formula, case, functional, remark, result
amorphous Al2O3 film surface with an areal OH density of 7.2/nm², "reaction C2H5O* + H2 → EtOH + H* at a full inhibitor layer of ethanol (bound by EtOH + OH* → C2H5O* + H2O; 5.4 per nm²), 1.11 nm² surface unit cell", r2SCAN+rVV10, one patch of a glass that a learned potential made; the reference surface relaxed to a lower form; the slab has a lower form, length of the new H-Al bond in the product 1.69 Å
an antiparallel bilayer of HfS2 in AbC AcB stacking, "under a vertical pressure of 4 GPa, sites lettered from the bottom, anions in capitals", rev-vdW-DF2, not checked against measurements; sensitive to the choice of valence shells, vertical distance between the nearest atomic planes of adjacent layers 2.666 Å
methylated silica glass (SiCOH) with three Si atoms for every two methyl groups (simulation cell Si27C18O45H54), "reaction Si-O + H2 → Si-H + H-O of one molecule with one Si-O bond, local geometry of one 1.63 Å bond selected for low product-state energy: target Si linked to 3 O and 1 C, outgoing O to 2 Si with a bridging angle of 140°", PBE0-D3(BJ) on r2SCAN+rVV10 geometries, "barely checked against measurements; the glass is a bond-switching model; probably about 0.2 eV too low, to judge by coupled cluster on molecules", transition-state energy relative to the gas-phase molecule and pristine glass 2.43 eV; activation energy E_a from the lowest-energy pre-reaction state at the bond 2.55 eV
reaction Ru(tmm)(CO)3* + O* → Ru(CO)3* + CH2C(CH2)CH2O* on Ru(0001) precovered with 5.0 O per nm², "1.59 nm² cell, tmm: trimethylenemethane", harmonic transition-state theory on optB88-vdW//rev-vdW-DF2, "the same calculation in rev-vdW-DF2 missed its lab check on clean surfaces' barriers; the barrier may be too low, as DFT didn't follow the whole path; DFT didn't follow the whole path; the saddle is mainly another motion than the bond's breaking; may be too fast, as any rise to the separated fragments isn't counted", base-10 logarithm of the per-site forward rate constant in s⁻¹ at 200 °C and unit coverages -3.0; base-10 logarithm of the per-site forward rate constant in s⁻¹ at 300 °C and unit coverages -0.3; base-10 logarithm of the per-site forward rate constant in s⁻¹ at 400 °C and unit coverages 1.5
"(Li, Ta)-codoped w-AlN with Li on 12.5% and Ta on 12.5% of cation sites", "unstressed, disorder represented by a single Al36Li6Ta6N48 quasirandom cell", HSE06, -, "low-frequency dielectric constant for E ⊥ c, clamped cell 10.76; static dielectric constant along c at fixed strain 18.43"
"InCl3 adsorbed on Si(111), with one H on each top Si atom", "coverage 0.87 per nm², intact", r2SCAN+rVV10, -, distortion energy of the surface on adsorption 0.06 eV; adsorbate deformation energy 0.08 eV; interaction energy of the deformed adsorbate and surface -0.76 eV; nonlocal dispersion contribution to the adsorption energy -0.27 eV; ΔZPE of adsorption 0.01 eV; largest harmonic wavenumber of the adsorbed species 372 cm^-1
a shorted capacitor of tetragonal (P4mm) KNbO3 (001) between SrO-ended SrMoO3(001) electrodes, "17 cation planes thick, ending in NbO2, cubic perovskite SrMoO3 strained to fit the film, abrupt single-domain model", TASK on r2SCAN+rVV10 geometries, "the same calculation in HSE06 missed its lab check; sensitive to the k-mesh; carriers spilled into the film in r2SCAN+rVV10, so barriers and fields reflect a pinned band edge, not the interface; rough, as the potential in the film isn't linear", electron SBH at the interface on the tail side of the polarization vector -0.36 eV; electron Schottky barrier height with polarization pointing toward the interface -0.35 eV; φ_Bp at the interface where P points from the electrode into the film 2.78 eV; hole barrier height for polarization directed toward the interface 2.76 eV
amorphous ternary oxide containing gallium and zinc in a mole ratio of 1 to 5, "O atom (bonded to 4 Zn at 1.91 to 2.05 Å), quenched structure 1, no defects", HSE06 on r2SCAN geometries, such values missed their lab check; a learned potential made the glass, ¹⁷O C_Q 1.92 MHz